First-principles data

| compound | space group | case | functional | remark | result |
|---|---|---|---|---|---|
| gaseous dmbd | - | name: 2,3-dimethyl-1,3-butadiene | CCSD(T)//ωB97X-D3(BJ) | - | VIE 8.93 eV; IE_ad 8.65 eV |
| hydroxylated monoclinic-phase HfO2 (-111), OH site density 2.3 per nm² terminal plus 2.3 per nm² bridging | - | reaction O-H* + Hf(OiPr)4 → O-Hf(OiPr)3* + iPrOH (first ligand exchange), 1.31 nm² surface cell | r²SCAN+rVV10 | - | transition-state interatomic distance of the H–O bond made in the reaction 1.12 Å; transition-state interatomic distance of the Hf–O bond made in the reaction 2.19 Å; transition-state interatomic distance of the O–H bond broken in the reaction 1.32 Å; transition-state interatomic distance of the Hf–O bond broken in the reaction 2.14 Å; lower bound on the TS imaginary frequency 553 cm^-1 |
| CH3CH2CH2CH adsorbed on Sc/Si-terminated ScSi(010) (axes c < a < b) | - | - | optB88-vdW//rev-vdW-DF2 | the same calculation in rev-vdW-DF2 missed its lab check; the program warned about an electronic state | formation energy w.r.t. CH4(g) + H2(g) 2.80 eV |
| clean Si(001)-(2×1) with its surface layer replaced by Sb | - | reaction In (adatom) + Sb (top layer) → In (top layer) + Sb (adatom) (an adatom's exchange into the top layer), 2.36 nm² surface cell | RPBE//r²SCAN+rVV10 | not checked against measurements; its electronic state is in doubt | ΔE‡ 1.32 eV; Eb,rev from an intermediate state 0.20 eV |
| amorphous InGaZnO4 of low density (5.24 g/cm³) | - | O atom (neighbours Zn at 1.89 Å (which has 4 O), Zn at 2.02 Å (4 O), In at 2.15 Å (5 O), In at 2.17 Å (6 O); 2.45 Å from the defect) at interstitial H (charge 0; as H on metal; nearest metals Zn at 1.7 Å, Zn at 2.3 Å, Zn at 2.9 Å, Ga at 3.1 Å and In at 3.4 Å) | r2SCAN | a learned potential made the glass; this form is never the stable one in HSE06 | s-projected atomic spin population (PAW sphere) 0.006 electrons; l = 1 projected spin population in the atom's PAW augmentation sphere 0.069 electrons |
| gaseous GaMe2(vinyl) | - | name: dimethyl(vinyl)gallium | r²SCAN-D4//ωB97X-D3(BJ) | not checked against measurements | VIE 9.18 eV; IE_ad 8.39 eV |
| Mo(110) (clean surface) | - | reaction Ru(tmm)(CO)3 → Ru(tmm)(CO)3* (between the inhibitors; Ru(tmm)(CO)3 = tricarbonyl(trimethylenemethane)ruthenium) at a full inhibitor layer of ethanol (bound by EtOH → C2H5O* + ½ H2; 5.9 per nm²), less one molecule per cell,, 1.54 nm² supercell | rev-vdW-DF2//r²SCAN+rVV10 | not checked against measurements; a lower path may exist; the inhibitors move aside, over an unknown barrier; the reference layer relaxed to a lower form; the top may be a constrained point on the way into the layer | ΔE‡ relative to the separated reactants 1.19 eV; activation barrier from the adsorbed state 1.28 eV |
| P21/c Hf0.5Zr0.5O2 with 6.25% of the cations replaced by Al, charge-balanced by O vacancies at 1.56% site concentration | - | lattice-matched to the polar phase's (111) plane under +2% biaxial strain, own minimum-energy orientation, cation disorder from a single Hf15Zr15Al2O63 SQS | LDA | not checked against measurements | shortest pseudocubic lattice parameter 4.899 Å; intermediate axis length of the pseudocubic unit cell 5.050 Å; max(apc, bpc, cpc) 5.241 Å |
| dissociation of an isolated ZrH3(SH) molecule into ZrH2(SH) and H⁻ upon capture of a free electron | - | - | ωB97M-V//ωB97X-D3(BJ) | not checked against measurements | thermochemical onset at 0 K 2.28 eV |
| insertion MoO2Br2(g) + SiH2(g) → MoO2(SiH2Br)Br(g) | - | - | ωB97M-V//ωB97X-D3(BJ) | this method missed its lab check on transition metals' reaction enthalpies; a species has a lower, rearranged form | 298 K reaction enthalpy -196.3 kJ/mol; Gibbs free energy of reaction at 100 °C and 1 bar -142.5 kJ/mol; Gibbs free energy of reaction at 200 °C and 1 bar -127.1 kJ/mol; Gibbs free energy of reaction at 300 °C and 1 bar -111.8 kJ/mol; Gibbs free energy of reaction at 400 °C and 1 bar -96.5 kJ/mol |
| isolated Te⁰–Te⁰ atom pair | - | head-on approach along the lowest potential curve found, at the stated c.m. energy | scalar-relativistic MP2 | not checked against measurements | classical turning point at 1 eV 2.049 Å; classical turning point at 3 eV 1.971 Å; classical turning point at 10 eV 1.806 Å; classical turning point at 30 eV 1.578 Å; classical turning point at 100 eV 1.276 Å; classical turning point at 300 eV 1.013 Å |
| Al(CH3CH(CH2)CH3)2(acac) adsorbed on the Al/Ir-terminated IrAl(110) surface | - | acac: acetylacetonate | r²SCAN+rVV10//rev-vdW-DF2 | the same calculation in rev-vdW-DF2 missed its lab check | surface binding energy of the adsorbate, Eb (negative if bound) -2.28 eV; formation energy taking Al(s), CH4(g), H2O(g) and H2(g) as the reference states 7.48 eV |
| the reaction SiHCH3* → CH3* + SiH* on Si-terminated IrSi(011) (axes b < a < c) | - | - | r²SCAN+rVV10//rev-vdW-DF2 | not checked against measurements | energy of reaction with all species adsorbed separately 0.02 eV |
| SiHF2 adsorbate on the Ni/Si-terminated NiSi(111) facet | - | - | RPBE//rev-vdW-DF2 | the same calculation in rev-vdW-DF2 missed its lab check | ΔEf (vs. HF(g), SiH4(g), H2(g)) -2.66 eV |
| clean Si(100)-p(2×2) with buckled dimers | - | etch step (*Si)2(*SiF)SiF → (*Si)2SiF2 + *Si (F moving from its neighbour; once the site has reacted with 1 F2), 1.18 nm² surface cell | r²SCAN+rVV10 | - | bond distance of the new Si–F bond in the final state 1.60 Å |
| Cu(111) (clean surface) | - | reaction CHO2* + H2O → HCOOH + OH* at a full inhibitor layer of HCOOH (bound by HCOOH → CHO2* + ½ H2; 6.7 per nm²), 1.48 nm² supercell | RPBE//r²SCAN+rVV10 | r2SCAN+rVV10 missed its lab check on layers' densities and losses | ΔE‡ relative to the separated reactants 0.36 eV; energy change of reaction from isolated reactants to adsorbed products 0.30 eV; overall energy change of reaction from isolated reactants to isolated products -0.39 eV; by-product desorption energy -0.69 eV |
| beta-silicon nitride | - | nearest-neighbor C_{Si}–V_{N} pair, charge +1, Cs symmetry, local vibrational mode: the highest of 2, mainly a stretch of N-C | HSE06 at r²SCAN's lattice | - | harm. freq. 1321 cm^-1 |
| bare Ir(111) slab | - | surface Ir atom (bonded to 9 Ir, and to O of the adsorbate; 0.1 Å above the adsorbate-free surface's top heavy atom) beside intact adsorbed EtCOOH, coverage 0.98 × 10¹⁴ cm⁻² | r²SCAN ΔSCF on r²SCAN+rVV10 geometries | its lab check passed, but had no case like this | Ir 4f7/2 binding energy (referenced to the Fermi level, calibrated to one measured line) 60.72 eV; Ir 4f7/2 core-level shift with respect to the substrate line -0.09 eV; initial-state contribution to the Ir 4f7/2 core-level shift relative to the substrate peak -0.08 eV; final-state (screening) contribution to the Ir 4f7/2 binding energy shift from the substrate line -0.01 eV |
| interstitial N2 molecule in 1:3:2 amorphous In-Ga-Zn oxide (ratio In:Ga:Zn) | - | site next to a void, relaxing at q = 0 to an N2 molecule with no N–metal bonds, Fermi level at the CBM, referenced to gas-phase N2 | HSE06 (relaxed in HSE06) | a learned potential made the glass; not checked against measurements; without dispersion; one site in one model | E_f (q = 0) 1.53 eV |
| an O vacancy near the interface of SiO2 on 4H-SiC(11-20) | - | 2.0 Å into the amorphous SiO2 from interface 1, at a site bonded to 2 Si | HSE06 | one site in one model; one charge is only metastable; this method missed its lab check; includes rebonding | vertical +1-to-0 level measured from the valence band maximum of 4H-SiC 1.09 eV; ionic relaxation energy in charge state 0 after a vertical transition from charge state +1 1.12 eV; configuration coordinate displacement ΔQ for the +1/0 transition 3.3 amu^½ Å |
| cobalt disilicide | Fm-3m, #225 | fluorite structure, [100] tension at a constant hydrostatic pressure of 8 GPa, other stress components relaxed, stress and strain relative to the hydrostatic state | r2SCAN | run without spin, though a magnetic state lies lower at the highest stress; past the first instability in r2SCAN | minimum Si–Si distance at maximum stress among atoms that are neighbors in the unstrained crystal 2.34 Å; max. Si-Si interatomic distance at max. stress (zero-strain neighbor list) 4.20 Å; shortest Co–Si bond length at peak stress among bonds present in the unstrained crystal 2.67 Å; maximum Co–Si bond length at peak stress (bonds as defined in the unstrained crystal) 2.67 Å |
| diamond (carbon) | - | point defect In_{C}, defect charge -1, concentration 1e20 cm⁻³, carrier-phonon scattering not included | PBEsol (partly with r²SCAN force constants) + T-matrix and Boltzmann transport | the same calculation in r2SCAN missed its lab check on dopants that give free carriers; from a small supercell, whose images affect the defect strongly | lattice thermal conductivity suppression (1 − κL/κL,0) at 300 K 80 %; increase in thermal resistivity at 300 K 1.7 m K/kW |
| otherwise H-covered 4H-SiC(0001) | - | reaction BH2* → BH* + H* (decomposition of an adsorbed fragment; the group's H moves to a surface Si atom that is two bonds from its site) at two neighbouring top atoms (Si-BH2 and bare Si), 0.98 nm² surface cell | ωB97M-V//r²SCAN+rVV10 | not checked against measurements | energy change of the reaction 0.40 eV |
| monoclinic ZrO2 (P21/c) with 6.25% of its metal sites occupied by Ge and 1.56% of its O sites empty, the vacancies being uncompensated | - | relaxed lattice parameters and positions (zero stress), one Zr30Ge2O63 SQS, no configurational averaging | LDA | not checked against measurements | energy referenced to the polar Pca21 structure -35.5 meV per formula unit |
| MoH2Cp2 adsorbed on Si-terminated hexagonal MoSi2(10-11) | - | - | r²SCAN+rVV10//rev-vdW-DF2 | the same calculation in rev-vdW-DF2 missed its lab check | surface binding energy of the adsorbate, Eb (negative if bound) -1.33 eV; formation energy referenced to solid Mo and gas-phase CH4 and H2 11.84 eV |
| gaseous Ta4Cl16F4 in the saturated vapor over solid Ta4Cl16F4 | - | I-4 phase, molecular solid, 1 formula unit in each primitive cell | rev-vdW-DF2 | this method missed its lab check on differences between like compounds; melting and decomposition are ignored; this functional's sublimation energies depend on the pseudopotentials | mole fraction in the saturated vapor at a total pressure of 1 Torr 1.4e-05 |
| gas-phase reaction Al(CH3CH(CH3)O)(CH3)2 + Si(OH)(CH3)(OSiH3)2 → Al(OSi(CH3)(OSiH3)2)(CH3)2 + CH3CH(CH3)OH | - | second reactant: a molecular model of a silanol beside a methyl; surface modeled: a low-k organosilicate | ωB97X-D3(BJ) | - | length of the newly formed H–O bond in the second product 0.96 Å; MBO of the newly formed H–O bond in product 2 0.98 |
| gas-phase DEA reaction IrOBr4 + e⁻ → IrOBr3⁻ + Br | - | - | B2GP-PLYP-D3(BJ)//ωB97X-D3(BJ) | not checked against measurements; spin-contaminated | thermochemical onset at 0 K -2.28 eV |
| SiCl4 on fluorinated rutile TiO2(110) (5.2 terminal F and 5.2 bridging F per nm²) | - | undissociated, 0.87 molecules/nm² | r²SCAN+rVV10 | the surface is metastable, as it has a lower form | adsorption-induced deformation energy of the surface 0.01 eV; E_def(adsorbate) 0.00 eV; interaction energy of the strained adsorbate and surface in the distortion/interaction analysis -0.39 eV; ΔEc,nl on adsorption (nonlocal dispersion term) -0.30 eV; change in zero-point energy upon adsorption 0.01 eV; highest normal-mode wavenumber of the adsorbate in the harmonic approximation 619 cm^-1 |
| hydroxylated α-quartz SiO2(0001) (9.7 geminal OH/nm²) | - | C atom (in C12H33HfN4; bonded to 2 H, N and C; C-N 1.45 Å, C-C 1.53 Å; one of 3 alike) of reacted Hf(NEtMe)4 (turned into C12H33HfN4 (with H from the slab, on O)), coverage 0.70 × 10¹⁴ cm⁻² | HSE06 ΔSCF on r²SCAN+rVV10 geometries | its lab check passed, but had no case like this; other products may be lower | C 1s binding energy (referenced to the vacuum level of the adsorbate-free surface, calibrated to one measured line) 290.68 eV |
| clean NiAl(110) slab | - | C atom (bonded to 3 H and N; one of 6 alike) of intact adsorbed SiH(NMe2)3, coverage 1.08 × 10¹⁴ cm⁻² | r²SCAN ΔSCF on r²SCAN+rVV10 geometries | not checked against measurements; at best metastable, as a reacted form is lower; the hole is probably overscreened in this small cell | C 1s core-level shift (CLS) referenced to C with 3 H and one N as bonded neighbors in the free SiH(NMe2)3 molecule, corrected by adding the work function of the adsorbate-free surface -0.02 eV; final-state (screening) part of the C 1s shift (relative to C bonded to 3 H and N in gaseous SiH(NMe2)3, after adding the adsorbate-free surface's work function) -2.06 eV |
| Ti(cyclo[CCHCHCHCH]) adsorbed on Si-terminated C54-TiSi2(111) | - | - | r²SCAN+rVV10//rev-vdW-DF2 | the same calculation in rev-vdW-DF2 missed its lab check | formation energy referenced to solid Ti and gas-phase CH4 and H2 4.61 eV |